formula	space group	system	theory	remark	result
Ru	P63/mmc	interstitial F, most stable site, F next to 4 Ru, F taken from HF with release of H2	r2SCAN	not checked against measurements	solution energy (without zero-point energy) 5.94 eV; solution energy (with zero-point energy) 5.93 eV
bare Pt(111)	-	ordered monolayer of the thiol C4H10S (R-SH → RS* + ½ H2, R = butyl)	r2SCAN+rVV10 on rev-vdW-DF2 geometries	this kind of calculation missed its lab check	packing density with the lowest energy per molecule (out of 3.75, 4.28 and 5) 3.75 molecules/nm²
α-Al2O3	R-3c, rhombohedral	H_i defect, charge 0, spin 1/2, about S6 symmetry, nucleus: O with 4 Al at 1.86 to 1.97 Å, 4.64 Å from the atom with the most spin, mean of 6 alike	PBEsol on HSE06 geometries	this charge is never the stable one	isotropic ¹⁷O hyperfine coupling a -2.19 MHz; axial ¹⁷O hyperfine coupling b (A∥ = a + 2b) -0.35 MHz; quadrupole coupling eQVzz/h of ¹⁷O 2.19 MHz; net spin on the atom (in its Voronoi cell) 0.002 electrons
clean Si-Co-Si trilayer-terminated CoSi2(111)	-	C atom (in C4H12NSi; bonded to 2 H, N and C; one of 2 alike) of reacted SiH3(NEt2) (split into C4H12NSi (on Co and Si) and H (on Co and Si)), coverage 0.91 × 10¹⁴ cm⁻²	RPBE ΔSCF on r2SCAN+rVV10 geometries	not checked against measurements; other products may be lower	core-level C 1s binding-energy shift (relative to C bonded to 2 H, N and C in gaseous SiH3(NEt2), after adding the adsorbate-free surface's work function) -0.65 eV